Simulation summary

r²SCAN+U gives Cu3Ti2Ta2O12 (Pn-3) a maximum atomic magnetic moment μ_max of 0.70 μB, a J_s of 0.00 T and a magnetic energy difference ΔE = E_other − E_FM (lowest-energy other order) of -4 meV per magnetic atom.

DFT (r2SCAN) gives Ho5YN4 (P-3m1) (remark: 4f moments left out; the magnetic order is undecided) a maximum atomic magnetic moment μ_max of 0.43 μB, a J_s of 0.08 T, a magnitude of the spin polarization at the Fermi level of 25 % and a magnetic energy difference ΔE = E_other − E_FM (lowest-energy other order) of 0.0 meV per magnetic atom.